Computed values

With PET-OMat-S (machine-learned potential), we obtain for tetragonal beryllia (P42/mnm) (+1% biaxial strain in the (110) plane) a total energy per atom referenced to zero strain of 2.063 meV/atom and a half-trace of the in-plane stress tensor (compression negative) of 4.437 GPa.